formula & case & functional & remark & change in adsorption energy from the clean surface (positive if weaker) [eV] \\
\hline
adsorbed N atom on Ru(0001) in the presence of preadsorbed ethylcyclopentadienyl (1.9 nm⁻²) & 1.59 nm² cell & r2SCAN+rVV10//rev-vdW-DF2 & the same calculation in rev-vdW-DF2 missed its lab check on clean surfaces; the clean surface's cell may differ in width & 0.11 \\
H2 adsorbed on the Mo(110) surface precovered with 1.1 × 10^14 C6H6/cm² & 1.75 nm² cell & RPBE//rev-vdW-DF2 & the same calculation in rev-vdW-DF2 missed its lab check on clean surfaces; it may split as it lands; the clean surface's cell may differ in width & 0.02 \\